DFT results

1. calcium iridium silicide CaIr4Si2 (P4_2/mnm), (001)-oriented surface, film 3.8 angstroms in thickness: r2SCAN average nearest-neighbor distance 2.367 Å, slab thickness d between the centres of the outermost atoms 2.349 Å, min. internuclear distance 2.265 Å
2. yttrium iron arsenide YFe4As2 (P4_2/mnm), (100)-oriented surface, film 7.1 angstroms in thickness: MACE-MPA-0 (machine-learned potential) γ_surf 1.35 J m-2
3. palladium nickel nitride Pd2Ni6N (Fm-3m), (111)-oriented surface, film 12.7 angstroms in thickness: r²SCAN+rVV10 γ_surf 2.26 J m-2
4. titanium(III) oxide (Immm), N substituting for O (site 1 of 2), 1 of 27 replaced: HSE06 (remark: doubtful: the cells may differ in a second way, such as a distortion that only some of them made, so their differences needn't come from the stated change) N(E) within ~0.4 eV of EF 0.118 states/eV per atom